Y₃SiTe₂ (Immm) by DFT (r2SCAN) → a-axis resistivity at 300 K 24 μΩ cm, b-axis resistivity at 300 K 22 μΩ cm, electrical resistivity along the c axis at 300 K 30 μΩ cm
ZrCu2P2 (P-3m1) by DFT (r2SCAN) → a-axis resistivity at 300 K 27 μΩ cm, electrical resistivity along the c axis at 300 K 16 μΩ cm
Sc₂InS (R3m) by DFT (r2SCAN) → a-axis resistivity at 300 K 27 μΩ cm, electrical resistivity along the c axis at 300 K 59 μΩ cm
SrMg₂Ag (Cmcm) by DFT (r2SCAN) → a-axis resistivity at 300 K 13 μΩ cm, b-axis resistivity at 300 K 25 μΩ cm, electrical resistivity along the c axis at 300 K 14 μΩ cm
LaRh (Cmcm) by DFT (r2SCAN) → a-axis resistivity at 300 K 32 μΩ cm, b-axis resistivity at 300 K 46 μΩ cm, electrical resistivity along the c axis at 300 K 20 μΩ cm
Ru₂Si (Pnma) by DFT (r2SCAN) → a-axis resistivity at 300 K 58 μΩ cm, b-axis resistivity at 300 K 26 μΩ cm, electrical resistivity along the c axis at 300 K 47 μΩ cm
Ca₃Al₂Si₂ (Immm) by DFT (r2SCAN) → a-axis resistivity at 300 K 26 μΩ cm, b-axis resistivity at 300 K 33 μΩ cm, electrical resistivity along the c axis at 300 K 300 μΩ cm
MoCoB (Pnma) by DFT (r2SCAN) → a-axis resistivity at 300 K 51 μΩ cm, b-axis resistivity at 300 K 30 μΩ cm, electrical resistivity along the c axis at 300 K 49 μΩ cm
CrB-type ThPt by PBEsol+SOC → a-axis resistivity at 300 K 17 μΩ cm, b-axis resistivity at 300 K 20 μΩ cm, electrical resistivity along the c axis at 300 K 18 μΩ cm
SrPd2In5 (Immm) by DFT (r2SCAN) → a-axis resistivity at 300 K 12 μΩ cm, b-axis resistivity at 300 K 20 μΩ cm, electrical resistivity along the c axis at 300 K 16 μΩ cm
B33 ZrAl by DFT (r2SCAN) → a-axis resistivity at 300 K 18 μΩ cm, b-axis resistivity at 300 K 46 μΩ cm, electrical resistivity along the c axis at 300 K 40 μΩ cm; vs experiment: resistivity = 105 μΩ cm (293 K)
V₄AuGaC₂ (P6̄m2) by PBEsol+SOC → a-axis resistivity at 300 K 15 μΩ cm, electrical resistivity along the c axis at 300 K 47 μΩ cm
InNbS2 (P-6m2) by DFT (r2SCAN) → a-axis resistivity at 300 K 73 μΩ cm, electrical resistivity along the c axis at 300 K 67 μΩ cm
Ir2HfAl (I4/mmm) by PBEsol+SOC → a-axis resistivity at 300 K 110 μΩ cm, electrical resistivity along the c axis at 300 K 4.4 μΩ cm
Ta2Nb3Mo2 (R-3m) by PBEsol+SOC → a-axis resistivity at 300 K 15 μΩ cm, electrical resistivity along the c axis at 300 K 17 μΩ cm
CaNiIn₂ (Cmcm) by DFT (r2SCAN) → a-axis resistivity at 300 K 15 μΩ cm, b-axis resistivity at 300 K 25 μΩ cm, electrical resistivity along the c axis at 300 K 10 μΩ cm
TiNb₅Ir₂ (P4̄m2) by DFT (r2SCAN) → a-axis resistivity at 300 K 24 μΩ cm, electrical resistivity along the c axis at 300 K 22 μΩ cm
Sc4AgGa3 (P4/mmm) by DFT (r2SCAN) → a-axis resistivity at 300 K 50 μΩ cm, electrical resistivity along the c axis at 300 K 46 μΩ cm
In₄Sb₃Se (I4̄2m) by DFT (r2SCAN) → a-axis resistivity at 300 K 57 μΩ cm, electrical resistivity along the c axis at 300 K 96 μΩ cm
Pd₇Se₄ (P2₁2₁2) by DFT (r2SCAN) → a-axis resistivity at 300 K 110 μΩ cm, b-axis resistivity at 300 K 110 μΩ cm, electrical resistivity along the c axis at 300 K 71 μΩ cm
ordered ScSe₀.₂₅S₀.₇₅ (P6₃/mmc) by DFT (r2SCAN) → a-axis resistivity at 300 K 47 μΩ cm, electrical resistivity along the c axis at 300 K 100 μΩ cm
Bi₂AsTe (R3̄m) by PBEsol+SOC → a-axis resistivity at 300 K 25 μΩ cm, electrical resistivity along the c axis at 300 K 38 μΩ cm
Ti₄AuInN₂ (P6̄m2) by PBEsol+SOC → a-axis resistivity at 300 K 38 μΩ cm, electrical resistivity along the c axis at 300 K 57 μΩ cm
Ti2ZnC (P63/mmc) by DFT (r2SCAN) → a-axis resistivity at 300 K 21 μΩ cm, electrical resistivity along the c axis at 300 K 99 μΩ cm
NbPt₂ (Immm) by PBEsol+SOC → a-axis resistivity at 300 K 7.6 μΩ cm, b-axis resistivity at 300 K 14 μΩ cm, electrical resistivity along the c axis at 300 K 42 μΩ cm
Pd₂CuZn₃ (P4/mmm) by DFT (r2SCAN) → a-axis resistivity at 300 K 6.2 μΩ cm, electrical resistivity along the c axis at 300 K 5.4 μΩ cm
SmB₂C₂ (P4/mbm) by DFT (r2SCAN) → a-axis resistivity at 300 K 16 μΩ cm, electrical resistivity along the c axis at 300 K 17 μΩ cm
ErNi₂Ge₂ (I4/mmm) by DFT (r2SCAN) → a-axis resistivity at 300 K 30 μΩ cm, electrical resistivity along the c axis at 300 K 16 μΩ cm
YMnSi (Pnma) by DFT-PBEsol → a-axis resistivity at 300 K 220 μΩ cm, b-axis resistivity at 300 K 160 μΩ cm, electrical resistivity along the c axis at 300 K 140 μΩ cm
Mg2ZrN2 (P-3m1) by DFT (r2SCAN) → a-axis resistivity at 300 K 12 μΩ cm, electrical resistivity along the c axis at 300 K 82 μΩ cm
Fe₆Si₂B (P6̄2m) by DFT-PBEsol → a-axis resistivity at 300 K 35 μΩ cm, electrical resistivity along the c axis at 300 K 19 μΩ cm
Y2Pt2In (P4/mbm) by DFT (r2SCAN) → a-axis resistivity at 300 K 34 μΩ cm, electrical resistivity along the c axis at 300 K 34 μΩ cm